| Formula | Space group | Functional | E_pin(p-type) − E_VBM [eV] | CBM energy minus n-type Fermi-level pinning energy [eV] |
|---|---|---|---|---|
| La4AsO4I | Cmmm | the study of doping limits (r2SCAN+rVV10, against HSE06's band edges) | 0.72 | 0.47 |